Calculated properties

HfZrO$_{4}$ in I4$_{1}$/a / r2SCAN+rVV10 / theoretical E$_{g}$ 4.8 eV